Calculations on Ge₈S₃Se₅ [C2/m] with r²SCAN yield a shortest Ge nearest-neighbour distance of 2.717 Å and a distance from Ge to its farthest first-shell neighbor of 2.808 Å.
With r2SCAN+D3(BJ), we obtain for GeBr4 [P21/c] a shortest Ge nearest-neighbour distance of 2.280 Å and a distance from Ge to its farthest first-shell neighbor of 2.283 Å.
Calculations on Ta3Ge4Si2 [C2] with r²SCAN yield a shortest Ge nearest-neighbour distance of 2.616 Å and a distance from Ge to its farthest first-shell neighbor of 3.351 Å.
Calculations on β-K₂Hg₃Ge₂S₈ with GGA-PBE yield a shortest Ge nearest-neighbour distance of 2.190 Å and a distance from Ge to its farthest first-shell neighbor of 2.283 Å.
With GGA-PBEsol, we obtain for GeSi₅N₈ [Pm] a shortest Ge nearest-neighbour distance of 1.800 Å and a distance from Ge to its farthest first-shell neighbor of 1.834 Å.
With GGA-PBEsol, we obtain for GeSi₂O₆ [C222] (remark: doubtful) a shortest Ge nearest-neighbour distance of 1.731 Å and a distance from Ge to its farthest first-shell neighbor of 1.731 Å.
Calculations on PtNi₇Ge₇Si [Cm] with GGA-PBEsol yield a shortest Ge nearest-neighbour distance of 2.311 Å and a distance from Ge to its farthest first-shell neighbor of 2.821 Å.
With GGA-PBEsol, we obtain for Ge3Si3N8 [C2] a shortest Ge nearest-neighbour distance of 1.834 Å and a distance from Ge to its farthest first-shell neighbor of 1.864 Å.
Calculations on Li₄MgZnSiGeO₈ [Pm] with GGA-PBEsol yield a shortest Ge nearest-neighbour distance of 1.762 Å and a distance from Ge to its farthest first-shell neighbor of 1.775 Å.
Calculations on Ge3SiO8 [P2/m] with GGA-PBE yield a shortest Ge nearest-neighbour distance of 1.875 Å and a distance from Ge to its farthest first-shell neighbor of 1.959 Å.
Calculations on SnGeSe₄ [P2/m] with PBE+D3(BJ) yield a shortest Ge nearest-neighbour distance of 2.603 Å and a distance from Ge to its farthest first-shell neighbor of 2.603 Å.
Calculations on Sn₂Ge₃ [Cm] with r²SCAN yield a shortest Ge nearest-neighbour distance of 2.457 Å and a distance from Ge to its farthest first-shell neighbor of 2.685 Å.
With DFT-LDA, we obtain for GeSi5 [C2/m] a shortest Ge nearest-neighbour distance of 2.368 Å and a distance from Ge to its farthest first-shell neighbor of 2.393 Å.
With r²SCAN, we obtain for Mg₂GeSiN₄ [Pc] a shortest Ge nearest-neighbour distance of 1.844 Å and a distance from Ge to its farthest first-shell neighbor of 1.873 Å.
Calculations on W2MoGeSi5 [Cm] with GGA-PBE yield a shortest Ge nearest-neighbour distance of 2.623 Å and a distance from Ge to its farthest first-shell neighbor of 2.691 Å.
With GGA-PBE, we obtain for RuNiGeSi [P2₁/m] a shortest Ge nearest-neighbour distance of 2.438 Å and a distance from Ge to its farthest first-shell neighbor of 3.096 Å.
Calculations on Mg₃GeO₄ [Cm] with rev-vdW-DF2 yield a shortest Ge nearest-neighbour distance of 1.900 Å and a distance from Ge to its farthest first-shell neighbor of 1.900 Å.
Calculations on Ge₂SiN₄ [I4̄2d] (-3.6% biaxial strain in the (001) plane, other dimensions held) with GGA-PBEsol (remark: doubtful) yield a shortest Ge nearest-neighbour distance of 1.823 Å and a distance from Ge to its farthest first-shell neighbor of 1.825 Å.
Calculations on SnGeSiN₄ [Pm] with GGA-PBEsol yield a shortest Ge nearest-neighbour distance of 1.813 Å and a distance from Ge to its farthest first-shell neighbor of 1.885 Å.
With GGA-PBEsol, we obtain for Pd₂Ni₂GeSi₃ [Pm] a shortest Ge nearest-neighbour distance of 2.330 Å and a distance from Ge to its farthest first-shell neighbor of 2.525 Å.
With rev-vdW-DF2, we obtain for Ge₄OS₃ [Pm] a shortest Ge nearest-neighbour distance of 1.962 Å and a distance from Ge to its farthest first-shell neighbor of 2.535 Å.
Calculations on Hg₄GeS₆ [Cc] with GGA-PBE yield a shortest Ge nearest-neighbour distance of 2.213 Å and a distance from Ge to its farthest first-shell neighbor of 2.251 Å.
Calculations on Co₃Ni₅Si₃Ge [Pm] with GGA-PBEsol yield a shortest Ge nearest-neighbour distance of 2.334 Å and a distance from Ge to its farthest first-shell neighbor of 2.643 Å.
With GGA-PBEsol, we obtain for AuCu3Ge4 [P2/m] a shortest Ge nearest-neighbour distance of 2.445 Å and a distance from Ge to its farthest first-shell neighbor of 2.655 Å.
Calculations on Ni₃PdGe₄ [Pm] with GGA-PBEsol yield a shortest Ge nearest-neighbour distance of 2.300 Å and a distance from Ge to its farthest first-shell neighbor of 2.812 Å.
Calculations on Hf₂Ti₂Si₃Ge [Pm] with GGA-PBE yield a shortest Ge nearest-neighbour distance of 2.562 Å and a distance from Ge to its farthest first-shell neighbor of 2.898 Å.
With GGA-PBEsol, we obtain for GeSi₃C₃Sn [P3m1] (+0.5% uniaxial strain along [1-100]) (remark: doubtful) a shortest Ge nearest-neighbour distance of 2.285 Å.
Calculations on CoNiGeSi [P2₁] with GGA-PBE yield a shortest Ge nearest-neighbour distance of 2.401 Å and a distance from Ge to its farthest first-shell neighbor of 2.884 Å.
Calculations on Si₈C₇Ge [Pm] with GGA-PBE yield a shortest Ge nearest-neighbour distance of 2.210 Å and a distance from Ge to its farthest first-shell neighbor of 2.258 Å.
With DFT-LDA, we obtain for GeSiS₂Se₂ [C2] a shortest Ge nearest-neighbour distance of 2.240 Å and a distance from Ge to its farthest first-shell neighbor of 2.356 Å.
With r²SCAN, we obtain for Sn₂Ge₃SSe₄ [Cm] (+0.5% biaxial strain in the (001) plane) (remark: doubtful: the differences between the cells may be largely numerical noise or rounding) a shortest Ge nearest-neighbour distance of 2.426 Å.
With GGA-PBE, we obtain for Ge₂SSe₃ [C2] a shortest Ge nearest-neighbour distance of 2.262 Å and a distance from Ge to its farthest first-shell neighbor of 2.402 Å.